ordered Mg0.5Zn0.5O in P3m1 ((0001) in-plane biaxial strain of -1%) was studied in rigid-ion Morse (force field), where its energy difference ΔE with respect to the unstrained lattice equals 1.203 meV atom⁻¹ and its half-trace of the in-plane stress tensor (compression negative) equals -1.663 GPa.
A 2D sheet of platinum dioxide (PtO2) (biaxial in-plane strain ε = -0.8%) was studied in MACE-MPA-0+D3(BJ) (machine-learned potential), where its energy difference ΔE with respect to the unstrained lattice equals 2.078 meV atom⁻¹ and its mean in-plane 2D stress (positive = tensile) equals -1.478 N/m.